{"formula": "Hg2AsCl2", "sg": "C2/m", "xc": "r2SCAN+rVV10", "valence-band separation Ev1 − Ev2 [eV]": 0.00}